First-principles data

PbZnO2 (space group No. 99) was studied in r2SCAN, averaged at 300 K, where its mean hole mass equals 0.82 mₑ.
Within r2SCAN+rVV10, Zr2Rh (space group I4/mmm) is found to have a volume of 19.1 Å³/atom.
Within DFT-r2SCAN, LiCa3C4 (space group No. 71) is found to have a formation energy of -0.10 eV/atom.
Li4PdPt (space group No. 191) was studied in optB86b-vdW, where its formation energy equals -0.45 eV/atom.
Within DFT-r2SCAN, GeSi2O6 (space group No. 5) is found to have a volume of 12.9 Å³/atom.
Hf3TiSn2B4 (space group No. 156) was studied in DFT-PBEsol, where its computed band gap equals 0.00 eV.
Mg2PaN3 (space group No. 12) was studied in DFT-r2SCAN, where its density equals 7.05 g/cm³ and its cohesive energy equals 5.40 eV/atom.
Within r2SCAN+rVV10, from the optical spectrum, HfZrSiBr2 (space group No. 156) is found to have a plasma energy of the free electrons of 3.82 eV.
AlSi2O4(PO4) (space group No. 1) was studied in DFT-HSE06, where its computed band gap equals 7.16 eV.
Li2CuVS4 (space group No. 111) was studied in DFT-HSE06, where its computed least direct gap equals 2.65 eV.
Within DFT-HSE06, K2Pd(CN)4 (space group P-1) is found to have an electronic permittivity of 2.13, a lowest optical vibration at Γ of 57 cm⁻¹ and a highest vibration at Γ, with the longitudinal shift of 2263 cm⁻¹.
Within DFT-r2SCAN, HfO(ClO2)2 (space group No. 20) is found to have a density of 3.86 g/cm³, an energy above competing phases of 340 meV/atom and a cohesive energy of 4.02 eV/atom.